{"compound": "EtSH adsorbed on bare tetragonal W2N(001), of the β-Mo2N type", "system": "coverage 0.68 × 10¹⁴ cm⁻², molecular state", "method": "r²SCAN+rVV10", "remark": "the surface is metastable, as it has a lower form; at best metastable, as a reacted form is lower in r2SCAN+rVV10", "min. d(S–W), adsorbate S to surface W [Å]": 2.46, "largest change in S-C bond length on adsorption [Å]": 0.022, "largest change in C-H bond length on adsorption [Å]": 0.015, "largest change in S-H bond length on adsorption [Å]": 0.010}